crystal  system  method  isotropic ¹³C hyperfine coupling constant [MHz]  ¹³C anisotropic hyperfine parameter b (A∥ = a + 2b) [MHz]  integrated spin magnetization in the atom's Voronoi volume [electrons]
zinc-blende silicon carbide  substitutional Mg on the Si site, 3C polytype, charge -1, spin 1/2, about C3v symmetry, nucleus: C with 4 Si at 1.88 to 1.89 Å, 2.89 Å from the atom with the most spin, mean of 3 alike  PBEsol on HSE06 geometries  9.73  5.59  0.052
diamond (carbon)  Be-vacancy complex (Be_C–Vac_C), charge -1, spin 1/2, about Cs symmetry, nucleus: C with 4 C at 1.53 to 1.54 Å, 2.43 Å from the atom with the most spin, mean of 2 alike  PBEsol on HSE06 geometries  22.7  3.80  0.029